Calculated properties

Calculations on TaGe2 (tantalum digermanide) (space group P6222, No. 180) (+3% uniaxial strain along [0001], other dimensions held) with DFT-PBEsol yield an average nearest-neighbour interatomic distance of 2.714 Å, a shortest Ta–neighbor distance in the first coordination shell of 2.723 Å and a distance from tantalum to the furthest atom in its first coordination sphere of 2.872 Å.

With PBE+D3(BJ), we obtain for HfZrTi2Se8 (space group Pmm2, No. 25) (+1.8% shear strain between [100] and [010]) an average nearest-neighbour interatomic distance of 2.537 Å, a shortest Zr–neighbor distance in the first coordination shell of 2.545 Å and a distance from zirconium to the furthest atom in its first coordination sphere of 2.789 Å.

With DFT-PBEsol, we obtain for Mg2TiHfO6 (space group R3) (on the lattice of Mg2TiGeO6) an average nearest-neighbour interatomic distance of 1.927 Å and a mean Hf-site bond distance (CN = 6) of 2.053 Å.

With DFT-PBE, we obtain for an isolated sheet of CuMgO2 an average nearest-neighbour interatomic distance of 2.038 Å, a vertical distance between the top and bottom atoms of 6.867 Å, a cell parameter a of 2.882 Å and a mean Cu-site bond distance (CN = 4) of 2.038 Å.

Calculations on orthorhombic platinum monogermanide (+2.25% biaxial strain in the (001) plane, other dimensions held) with DFT (LDA) yield an average nearest-neighbour interatomic distance of 2.482 Å, a shortest Pt–neighbor distance in the first coordination shell of 2.482 Å and a distance from platinum to the furthest atom in its first coordination sphere of 2.996 Å.

Calculations on Mn4SeTe3 (space group Pmm2) (+3.6% shear strain between [100] and [001]) with rev-vdW-DF2 yield an average nearest-neighbour interatomic distance of 2.582 Å, a shortest Te–neighbor distance in the first coordination shell of 2.646 Å and a distance from tellurium to the furthest atom in its first coordination sphere of 2.660 Å.

With DFT-PBEsol, we obtain for CoNiGeSi (space group Pm) (+2% uniaxial strain along [001], other dimensions held) an average nearest-neighbour interatomic distance of 2.295 Å, a shortest Ge–neighbor distance in the first coordination shell of 2.300 Å and a distance from germanium to the furthest atom in its first coordination sphere of 2.641 Å.

Calculations on Zr2SSe2Te (space group P3m1) (+2% uniaxial strain along [1-100], other dimensions held) with PBE+D3(BJ) yield an average nearest-neighbour interatomic distance of 2.696 Å, a shortest Te–neighbor distance in the first coordination shell of 2.919 Å and a distance from tellurium to the furthest atom in its first coordination sphere of 2.943 Å.

With DFT-PBE, we obtain for L12 Pd3Au (+2% biaxial strain in the (110) plane, other dimensions held) an average nearest-neighbour interatomic distance of 2.825 Å, a shortest Pd–neighbor distance in the first coordination shell of 2.825 Å and a distance from palladium to the furthest atom in its first coordination sphere of 2.881 Å.

With DFT-PBE, we obtain for wurtzite ZnO (space group P63mc) (+1% uniaxial strain along [0001], other dimensions held) an average nearest-neighbour interatomic distance of 2.009 Å, a shortest Zn–neighbor distance in the first coordination shell of 2.009 Å and a distance from zinc to the furthest atom in its first coordination sphere of 2.019 Å.

Calculations on CrO3 (space group Ama2) (+3% uniaxial strain along [100]) with r²SCAN+D3(BJ) (remark: doubtful) yield an average nearest-neighbour interatomic distance of 1.629 Å and a shortest Cr–neighbor distance in the first coordination shell of 1.584 Å.

With DFT-PBE, we obtain for ordered Ge0.5Si2.5N4 (space group I-4, No. 82) (+3% biaxial strain in the (110) plane, other dimensions held) an average nearest-neighbour interatomic distance of 1.786 Å, a shortest Si–neighbor distance in the first coordination shell of 1.758 Å and a distance from silicon to the furthest atom in its first coordination sphere of 1.818 Å.

Calculations on CdHg2S3 (space group P3m1, No. 156) (on the lattice of CdHg2Se3) with DFT-PBEsol yield an average nearest-neighbour interatomic distance of 2.649 Å and a mean S-site bond distance (CN = 4) of 2.652 Å.

With DFT-PBEsol, we obtain for TiTa4VC4 (space group C2/m) (+2% biaxial strain in the (001) plane, other dimensions held) an average nearest-neighbour interatomic distance of 2.150 Å, a shortest Ti–neighbor distance in the first coordination shell of 2.181 Å and a distance from titanium to the furthest atom in its first coordination sphere of 2.206 Å.

With DFT-PBE, we obtain for CdGeNP (space group P3m1) (on the lattice of CdGeNAs) an average nearest-neighbour interatomic distance of 2.112 Å and a mean P-site bond distance (CN = 4) of 2.531 Å.

With DFT-PBE, we obtain for BAlAsBi (space group P3m1) (on the lattice of BAlAsSb) an average nearest-neighbour interatomic distance of 2.236 Å and a mean Bi-site bond distance (CN = 3) of 2.375 Å.